Crystal, Space group, Case, Method, Result
AgAlOSe, "Pmm2, No. 25", at 0.5 GPa, PBE+D3(BJ), lattice constant a 2.899 Å; lattice constant b 5.164 Å; lattice constant c 6.218 Å; density 4.100 g/cm³; mean distance to the nearest neighbour 2.163 Å; shortest distance from Ag to its first shell of neighbours 2.612 Å
Ti₂ZrCN₂, "P3m1, No. 156", +2% uniaxial strain along [1-100], r2SCAN, lattice constant a 3.160 Å; lattice constant c 7.566 Å; density 5.830 g/cm³; mean distance to the nearest neighbour 2.171 Å; shortest distance from C to its first shell of neighbours 2.161 Å; longest distance from C to its first shell of neighbours 2.277 Å
Ba₃Hf₃Al₂C₂, "P4̄m2, No. 115", -, PBE, lattice constant a 4.789 Å; lattice constant c 10.80 Å; density 6.874 g/cm³; mean distance to the nearest neighbour 2.613 Å
In₃GaSe₄, "P3m1, No. 156", -0.75% uniaxial strain along [1-100], PBE+D3(BJ), lattice constant a 3.942 Å; lattice constant c 16.63 Å; density 5.393 g/cm³; mean distance to the nearest neighbour 2.611 Å; shortest distance from Ga to its first shell of neighbours 2.530 Å; longest distance from Ga to its first shell of neighbours 2.626 Å